- rock-salt ScSb in Fm-3m, no. 225: r2SCAN meta-GGA energy release (−ΔE) on reactive uptake of H2 0.11 eV per molecule, relative mass taken up as H2 in the first step 1.81 %